DFT results

We ran DD-PBE0 on HSE06 geometries on the complex formed by a lithium interstitial and a copper-on-zinc substitution in ZnO (zinc oxide) (charge +1, spin 1/2, about C1 symmetry, nucleus: Cu with 4 O at 1.87 to 2.29 Å and 1 Li at 2.41 Å, part of the defect and with the most spin) (remark: transition-metal guests' couplings missed their lab check; the orbital term is left out, and may be large) and found that its axial ⁶³Cu hyperfine coupling b (A∥ = a + 2b) is -266 MHz.
We ran PBEsol on HSE06 geometries on S on O's site next to interstitial Cu in monoclinic HfO2 in P21/c (charge +2, spin 1/2, on the O site with 3 Hf at a mean 2.08 Å, about C1 symmetry, nucleus: Cu with 3 O at 1.91 to 1.95 Å, 1 S at 2.25 Å and 2 Hf at 2.60 to 2.61 Å, part of the defect and with the most spin) (remark: transition-metal guests' couplings missed their lab check; the orbital term is left out, and may be large) and found that its axial ⁶³Cu hyperfine coupling b (A∥ = a + 2b) is -174 MHz.